Simulation summary

formula	case	functional	result
[Pt(C₂H₄NO₂)(OH)₃(H₂O)](aq)	octahedral, singlet, ligand bound by 1 amine N and 1 carboxyl O; ligand, in any protonation state: glycinate	ωB97M-V/SMD//B3LYP-D4 with no outer waters	ligand carboxyl O–Pt Wiberg bond order 0.35; Wiberg bond order of the Pt–N(amine) bond 0.40; smallest Pt–O(hydroxide) Wiberg bond index (WBI) 0.50; maximum Pt–OH Wiberg bond index 0.61; Wiberg bond index between platinum and the aqua ligand 0.27
aqueous-phase [Pt(C₂HO₄)(H₂O)₃]+	square planar, singlet, ligand bound by 1 carboxyl O, protonated at carboxyl O; ligand, in any protonation state: oxalate	ωB97M-V/SMD//B3LYP-D4 with no outer waters	ligand carboxyl O–Pt Wiberg bond order 0.43; smallest WBI between Pt and a coordinated water molecule 0.34; Pt–H₂O Wiberg bond order (highest value) 0.40